Simulation summary

[RPBE//r²SCAN+rVV10] α-cristobalite SiO2 cut along the (101) plane and hydroxylated to 4.9 Q³ Si–OH groups per nm², etch step (*O)3SiBr + H2O(g) → (*O)2SiBr(OH) + *OH (H2O breaking the Si-O back bond), 1.63 nm² cell (remark: r2SCAN+rVV10 missed its lab check on barriers; a lower path may exist): reverse barrier = 0.03 eV
[ωB97M-V//r²SCAN+rVV10] hydrogen-passivated silicon (001) 2×1 surface at +3.0% strain parallel to the surface, reaction BH3(g) + H* → BH2* + H2(g) (exchange with a surface group; the two bonds swap partners) at a surface Si atom, 2.51 nm² cell (remark: not checked against measurements; a higher saddle may lie on the way; the saddle covers only a later part of the step; the saddle covers only part of the step): reverse barrier (from the adsorbed products) = 0.04 eV
[ωB97M-V//r²SCAN+rVV10] β-phase Si3N4(0001) with mixed surface termination, 6.0 NH2 plus 6.0 NH per nm², etch step (*N)2(*NH)Si(NH2) + HF(g) + HF(g) → (*N)(*NH)SiF(NH2) + *NH + HF(g) (HF breaking the Si-N back bond (to *N), with a second HF as the proton's relay), 1.50 nm² cell (remark: r2SCAN+rVV10 missed its lab check on barriers; a higher saddle may lie on the way; the saddle covers only a later part of the step; the saddle covers only part of the step): reverse barrier (from an intermediate) = 0.14 eV
[rev-vdW-DF2//r²SCAN+rVV10] aminated monoclinic HfO2 (001), bearing 3.8 bridging NH2 per nm² and 3.8 bridging OH per nm², etch step *Hf + *OH + HF(g) + NH3(g) → *Hf-F + H2O(g) + NH3(g) (HF turning OH into H2O, with NH3 as the proton's relay), 1.06 nm² cell (remark: not checked against measurements; other bonds change too; the barrier may be largely the molecule's release from another site; the path doesn't form the gaseous product; the surface is metastable, as it has a lower form): reverse barrier (from the adsorbed products) = 0.49 eV
[RPBE] SiO2 on Si0.75Ge0.25(001) coherently strained to Si, Si dangling bond (backed by two Si and one Ge, a centre of the Pb family) near the interface, 0.9 Å into the Si0.75Ge0.25 from interface 1, total charge 0, reaction: Si-F + H2O → Si-OH + HF (remark: one path at one site in one model; not checked against measurements): reverse barrier = 0.83 eV
[HISS] Si4O5N2 on (001)-oriented Si, Si dangling bond (backed by three Si, a model of the Pb1 centre) near the interface, 1.0 Å into the Si from interface 2, total charge 0, reaction: Si-F → bare Si + F in a nearby bond (remark: one path at one site in one model; the bonds that change differ from those named; may include a change elsewhere in the stack; the end is hardly a minimum; the products have a lower arrangement; not checked against measurements): reverse barrier = 0.01 eV, reaction energy (final less initial state) = 2.61 eV
[r²SCAN+rVV10] bare (10-10) surface of wurtzite ZnO, reaction Hf(NMe2)4 → Hf(NMe2)3* + NMe2* (dissociative adsorption), 1.34 nm² cell (remark: this method missed its lab check on barriers; a higher saddle may lie on the way; crowded by its periodic images; the saddle covers only a later part of the step; the saddle covers only part of the step): reverse barrier = 0.10 eV
[HSE06 hybrid DFT] near-interfacial oxygen vacancy in the HfO2/Si(001) system, 2.7 Å into the amorphous HfO2 from interface 1, the upper (001) face of Si against HfO2, total charge +2, reaction: H in the O vacancy + H on a nearby anion → the vacancy + H2 (remark: one path at one site in one model; the vacancy has moved by the end; not checked against measurements): reverse barrier = 1.62 eV, reaction energy (final less initial state) = -0.62 eV
[rev-vdW-DF2//r²SCAN+rVV10] clean AlN(0001)-2×2 with Al adatoms, reaction Si2H6(g) → SiH3* + SiH3* (dissociative adsorption; SiH3 goes to the Al adatom and SiH3 to the Al rest atom) at an adatom and the nearest rest atom (bare Al and bare Al), 1.00 nm² cell (remark: r2SCAN+rVV10 missed its lab check on barriers; one fragment hasn't reached its own site; other bonds change too; the product isn't quite the equation's; the saddle may be that of another motion): reverse barrier = 1.02 eV
[r2SCAN meta-GGA] dangling bond on a germanium atom with two Ge and one O nearest neighbors, in the vicinity of the HfO2/Ge(001) interface, 0.4 Å into the Ge from interface 2, the lower (001) face of Ge against HfO2, total charge 0, reaction: Ge-H + H′2 → Ge-H′ + HH′ (remark: one path at one site in one model; an end point may not be fully relaxed; more than one step, with one saddle converged; not checked against measurements): reverse barrier = 0.63 eV
[r²SCAN+rVV10] threefold-coordinated As with a dangling bond (bonded to one Al, one Ga and one In) near the interface of Al2O3 on As-terminated (001) In0.5Ga0.5As, 1.0 Å into the In0.5Ga0.5As from interface 2, the lower As-terminated (001) face of In0.5Ga0.5As against Al2O3, total charge 0, reaction: As• + H2S → As-SH + H (remark: one path at one site in one model; the released atom ends up bonded, not free; an end point may not be fully relaxed; more than one step, with one saddle converged; the path dips below its end; HSE06 and r2SCAN have different tops; not checked against measurements): reverse barrier = 0.48 eV
[LC-ωPBE] dangling bond on a germanium atom with two Ge and one O nearest neighbors, in the vicinity of the SiO2/Ge(001) interface, 0.6 Å into the Ge from interface 1, total charge 0, reaction: Ge• + NH3 → Ge-NH2 + H (remark: one path at one site in one model; the bonds that change differ from those named; the released atom ends up bonded, not free; not checked against measurements): reverse barrier = 0.45 eV
[HSE06-D3(BJ)//r²SCAN+rVV10] clean InP(110) surface, etch step SF6(g) → 2 F (each on 1 In) + SF4 (near the surface, with no covalent bond to it) (SF6 breaking its S-F bond), 1.47 nm² cell (remark: not checked against measurements; a spin crossing wasn't calculated; its electronic state is in doubt): reverse barrier = 1.64 eV
[HSE06 hybrid DFT] undercoordinated In with one dangling bond, two bonds to P and one to O near the interface of Al2O3-capped, In-terminated InP(001), 0.5 Å into the InP from interface 1, the upper cation-terminated (001) face of InP against Al2O3, total charge +1, reaction: In-H → bare In + H in a nearby bond (remark: one path at one site in one model; the bonds that change differ from those named; not checked against measurements): reverse barrier = 0.74 eV
[HSE06-D3(BJ)//r²SCAN+rVV10 with a ωB97M-V cluster correction] Ge(110), with one H on each top Ge atom, etch step (*Ge)(*GeH)GeCl2 + HCl(g) → (*Ge)GeCl3 + *GeH2 (HCl breaking the Ge-Ge chain bond; once the site has reacted with 1 HCl), 1.36 nm² cell (remark: r2SCAN+rVV10 missed its lab check on barriers; a higher saddle may lie on the way; other bonds change too; the saddle covers only a later part of the step; the saddle covers only part of the step): reverse barrier = 1.33 eV
[RPBE//r²SCAN+rVV10] adsorbate-free zinc-blende ZnS(110) surface, etch step *SH + *SH → *S + H2S(g) (H2S forming from SH and a neighbouring SH; once the site has reacted with 2 HF), 1.22 nm² cell (remark: not checked against measurements; a higher saddle may lie on the way; a lower path may exist; the initial surface may have a lower form; the saddle covers only a later part of the step; the saddle covers only part of the step; the saddle may be that of another motion): reverse barrier (from the adsorbed products) = 1.87 eV
[HSE06 hybrid DFT] C_3≡Si• defect near the interface of SiO2 on the polar faces of 4H-SiC, 0.8 Å into the 4H-SiC from interface 1, the Si face, (0001), of 4H-SiC against SiO2, total charge -1, reaction: Si-H → bare Si + H in a nearby bond (remark: one path at one site in one model; the climb out of an intermediate well exceeds this barrier; more than one step, with one saddle converged; this method missed its lab check): reverse barrier = 0.14 eV
[HSE06-D3(BJ)//r²SCAN+rVV10] clean InAs(111)B-(2×2) surface, reaction Ga(CH3)3(g) → Ga(CH3)2* + CH3* (dissociative adsorption) at two atoms of one trimer (bare As and bare As), 1.92 nm² cell (remark: r2SCAN+rVV10 missed its lab check on barriers; other bonds change too): reverse barrier = 0.77 eV
[HSE06-D3(BJ)//r²SCAN+rVV10] otherwise H-covered Si(110), reaction AsH2* + H* → AsH* + H2(g) (elimination from an adsorbed fragment; the group's H leaves with the other site's H) at two bonded surface atoms (Ge-AsH2 and Ge-H), 1.25 nm² cell (remark: not checked against measurements; the path's product lies well above the lowest): reverse barrier (from the adsorbed products) = 0.07 eV
[HSE06 hybrid DFT] regular O atom near the interface of SiO2 on Si0.5Ge0.5(001) strained to Si, 0.5 Å into the amorphous SiO2 from interface 1, total charge +1, reaction: H in a bond of the channel → H on the interface's O (remark: one path at one site in one model; not checked against measurements): reverse barrier = 1.35 eV
[LC-ωPBE] near-interface Si dangling bond with two O and one Si back-bonds at SiO2 on Si(111), 1.4 Å into the amorphous SiO2 from interface 1, total charge 0, reaction: Si• + NH3 → Si-NH2 + H (remark: one path at one site in one model; the bonds that change differ from those named; the released atom ends up bonded, not free; only one step of a longer route, starting from an intermediate; not checked against measurements): reverse barrier = 0.48 eV
[r2SCAN meta-GGA] a Ge dangling bond (backed by three O) near the interface of GeO2 on Ge(110), 2.0 Å into the amorphous GeO2 from interface 2, total charge 0, reaction: Ge• + H2 → Ge-H + H (remark: one path at one site in one model; an end point may not be fully relaxed; the end is hardly a minimum; not checked against measurements): reverse barrier = 0.03 eV, reaction energy (final less initial state) = 1.20 eV
[r²SCAN+rVV10] As DB (backed by 2 Ga) near the Al2O3/GaAs(001) interface (As-terminated GaAs), 0.7 Å into the GaAs from interface 1, the upper As-terminated (001) face of GaAs against Al2O3, total charge 0, reaction: among the atoms of As-H + HF, a step that breaks As-H and F-H and forms As-As and H-H (remark: one path at one site in one model; a more direct path may be much lower; a doubtful saddle; no saddle lies above both ends; not checked against measurements): reverse barrier = 1.36 eV
[r2SCAN meta-GGA] oxygen vacancy close to the interface between amorphous Al2O3 and (-201) β-Ga2O3, 0.7 Å into the amorphous Al2O3 from interface 2, total charge +2, reaction: H in the O vacancy + H on a nearby anion → the vacancy + H2 (remark: one path at one site in one model; not checked against measurements): reverse barrier = 0.15 eV